B2 ZrRu (Pm-3m, no. 221), -3% (001) biaxial strain
functional: DFT-r2SCAN
remark: doubtful
mean Fermi velocity: 6.561 10⁵ m/s

epsilon-HfH2 (I4/mmm, no. 139)
functional: DFT-PBE
remark: doubtful
mean Fermi velocity: 4.789 10⁵ m/s

CuAl2 (P-3m1)
functional: DFT-PBE
remark: doubtful
mean Fermi velocity: 10.53 10⁵ m/s

B2 CoAl
functional: DFT (LDA)
remark: doubtful
mean Fermi velocity: 2.969 10⁵ m/s

InSbNAs (P3m1), on the lattice of InGaNAs
functional: DFT-r2SCAN
remark: doubtful
mean Fermi velocity: 4.870 10⁵ m/s

B2 CaCd (Pm-3m, no. 221)
functional: DFT-r2SCAN
remark: doubtful
mean Fermi velocity: 7.189 10⁵ m/s

TaNbP2 (P4/mmm, no. 123)
functional: BLYP
remark: doubtful
mean Fermi velocity: 6.236 10⁵ m/s

D022 VAl3 (I4/mmm), +4.5% uniaxial strain along [110]
functional: DFT (LDA)
mean Fermi velocity: 2.086 10⁵ m/s
energy relative to the unstrained cell: 24.41 meV/atom
uniaxial stress, positive in tension: 11.74 GPa